Formula  Case  Functional  Remark  Ru 3d5/2 binding energy (referenced to the Fermi level, calibrated to one measured line) [eV]  Ru 3d5/2 relative binding energy (substrate line set to zero) [eV]
clean Ru(0001)  surface Ru atom (bonded to H and 9 Ru, and to C of the adsorbate; 0.1 Å above the adsorbate-free surface's top heavy atom) beside reacted MeCHO (split into C2H3O (on Ru) and H (on Ru)), coverage 0.99 per nm²  RPBE ΔSCF on r2SCAN+rVV10 geometries  other products may be lower  279.80  -0.19